Computed values

With DFT (r2SCAN), we obtain for C trapped at a vacancy of N in N6 Ta5 (space group P6$_{3}$/mcm) (5 Ta and 1 N around the carbon atom) (remark: the real crystal is probably full of vacancies, unlike this ideal one) a smallest ħω of the three localized C modes in a rigid host lattice of 65 meV, an intermediate ħω of the three localized C modes in a rigid host lattice of 94 meV and a vibrational quantum hν of C in a rigid host (stiffest of three modes) of 94 meV.